Simulation summary

MACE-MPA-0 (machine-learned potential) predicts that monoclinic osmium aluminum oxide (OsAlO4) (No. 14) has a volume of 10.0 Å³ per atom.
r2SCAN meta-GGA predicts that monoclinic silver aluminum gallium telluride (Ag4Al3GaTe8) (No. 8) (-3% uniaxial strain along [001]) has a maximum distance from Ag to its first-shell neighbors of 2.829 Å and a mean strain normal to the load axis of 0.994 %.
MACE-MPA-0 (machine-learned potential) gives monoclinic Cu-Au-In compound Cu4AuIn (No. 12) a volume of 14.6 Å³ per atom.
r2SCAN meta-GGA gives trigonal Zn6CAs2 (No. 162) (at 10 GPa) a calculated energy gap of 0.00 eV.
GFN1-xTB (tight binding) gives rhombohedral indium gallium aluminum phosphide (In2GaAlP4) (No. 160) (+1.6% biaxial strain in the (0001) plane) a volume of 24.5 Å³ per atom.
r2SCAN meta-GGA gives triclinic CaCdGe2As4 (No. 1) a reciprocal of the direction-averaged inverse hole effective mass of 0.238 m₀.
SG4 predicts that YLuLa2O6 (P-3m1) (remark: without LO-TO splitting) has a maximum zone-center phonon frequency (no LO-TO splitting) of 571 cm^-1.
SevenNet-l3i5 (machine-learned potential) gives monoclinic Fe-Pt-Pd compound Fe2Pt3Pd7 (No. 12) (on the lattice of Fe2Pt3Ni7) a K_0 of 597 GPa.
PBEsol+DMFT gives Fe2Co3Ga (P-3m1) (+1% biaxial strain in the (0001) plane) a largest persistent d-electron local moment in the paramagnet of 2.526 Bohr magnetons and a maximum short-time (τ = 0) d-shell moment of 2.753 Bohr magnetons.
TASK gives trigonal titanium vanadium aluminum nitride (Ti3VAl2N2) (No. 156) a calculated energy gap of 0.00 eV.
HSE06 hybrid DFT gives monoclinic Ba2MnP2O8 (No. 12) (-1.6% biaxial strain in the (001) plane) a magnetic moment of 0.38 μ_B/atom.
GGA-PBEsol predicts that trigonal Lu3PBi2 (No. 164) has a volume of 25.6 Å³ per atom.